Calculated properties

When intermetallic NaPd₃Tl₅ (space group P6/mmm) is calculated with r2SCAN, the net magnetization is 0.00 μB per atom.

We ran r2SCAN on ZnB4Se3 (space group P-43m) and found that its net magnetization is 0.00 μB per atom.

When BaCeN2 (space group R-3m) is calculated with r2SCAN, the bulk modulus K is 115 GPa.

When barium niobium vanadium oxide (Ba₂NbVO₆) (space group I4/mmm) is calculated with r²SCAN+U, the volume per atom is 13.3 Å^3/atom.